Simulation summary

1. Ge2Si2TaZr3 (#6): LAK volume 18.0 Å³/atom
2. ScMg2TaS6 (Fm-3m): DFT-PBEsol formation energy -0.77 eV/atom
3. HgGeSe2 (Pmn21), -2.4% biaxial strain in the (001) plane: SCAN (remark: doubtful: it relaxed to a cell whose proportions differ from the given one's by over 8%) volume 24.1 Å³/atom
4. intermetallic CoInNi (#156): vdW-DF-cx density of states within about 0.4 eV of the Fermi level 1.256 states/eV per atom, largest spin moment on one atom 1.496 μB